First-principles data

* GeS2 (amorphous), reaction S-S + H2O → S-OH + H-S of one molecule with one S-S bond, at one 2.05 Å bond picked for a low product, with the attacked S bonded to 2 S, and the leaving S to 1 S and 1 Ge at an angle of 98° to the bond: transition-state theory on r2SCAN+rVV10 (remark: not checked against measurements; a learned potential made the glass; may be several orders of magnitude too high; no tunnelling or back reaction) lg k at 25 °C (rate constant k in s⁻¹, reactant molecule already beside the bond) -25.7, log₁₀ of the pseudo-first-order rate constant per bond in s⁻¹, in equilibrium with gas at 1 bar and 25 °C -26.1
* conversion of adsorbed CHCCH(O)CHCCH and adsorbed oxygen into adsorbed CHCCHCH(O)CC and adsorbed OH on Rh(100): harmonic transition-state theory on RPBE//rev-vdW-DF2 log10 of the site-normalized forward rate constant in s⁻¹ at unit coverages, 200 °C -2.1, log10 of the site-normalized forward rate constant in s⁻¹ at unit coverages, 300 °C 0.4, log10 of the site-normalized forward rate constant in s⁻¹ at unit coverages, 400 °C 2.2, base-10 logarithm of the per-site reverse rate constant in s⁻¹ at 300 °C and unit coverages 1.6
* AlH3Cl on η2-CuAl(001), Al/Cu termination, axes chosen so that b < c < a: rev-vdW-DF2 (remark: this method missed its lab check) formation energy referenced to solid Al and gas-phase HCl and H2 -2.74 eV
* amorphous 2:3:1 indium-gallium-zinc oxide, O atom (bonded to 4 In; to 3 In without the defect; 3.36 Å from the defect) at an O vacancy (charge 0; the missing O was bonded to 2 In, 1 Ga and 1 Zn; nearest metals In at 1.9 Å, Ga at 2.2 Å, Zn at 2.4 Å, In at 2.8 Å and Ga at 3.5 Å): LAK on r2SCAN geometries (remark: such values missed their lab check; a learned potential made the glass) oxygen-17 quadrupolar coupling C_Q 2.07 MHz
* amorphous GaZnO_x (Ga/Zn = 1/2), Zn atom (bonded to 4 O at 1.95 to 2.02 Å), melt-quench model no. 6, without defects: DFT (r2SCAN) (remark: such values missed their lab check; a learned potential made the glass) C_Q(⁶⁷Zn) 22.0 MHz, quadrupolar asymmetry parameter ηQ 0.30
* SiMe2(NMe2)2 adsorbed on 4H-SiC(0001), with one H on each top Si atom, coverage 1.02 per nm², intact: r2SCAN+rVV10 deformation energy of the surface 0.00 eV, adsorbate distortion energy 0.02 eV, E_int between the deformed adsorbate and surface -0.41 eV, dispersion component of the adsorption energy from the nonlocal correlation functional -0.37 eV
* α-Al2O3(0001) bearing 15.3 bridging OH per nm² (hydroxylated), reaction O-H* + Pt(MeCp)Me3 → O-Pt(MeCp)Me2* + CH4 (first ligand exchange), lateral cell size 1.37 nm²: r2SCAN+rVV10 (remark: this method missed its lab check on barriers) reaction barrier with respect to the adsorbed initial state 2.18 eV, transition-state energy relative to the separated reactants 1.40 eV, reverse activation barrier Ea,r with respect to the adsorbed products 1.94 eV, overall Ea (max. rise from any state to a later state, incl. desorption) 2.18 eV
* GaAl3P4 in P-43m, no. 215, substitutional rhenium on the aluminum site (Re_{Al}), alloy with an ordered atomic arrangement: hybrid DFT (HSE06) (remark: spin-orbit coupling matters here, and is left out; less sure for a partly filled d or f shell) donor level (+/0) above Ev 0.86 eV, donor level (+/0) below Ec 1.44 eV, acceptor level (0/-) above Ev 2.11 eV, acceptor level (0/-) below Ec 0.19 eV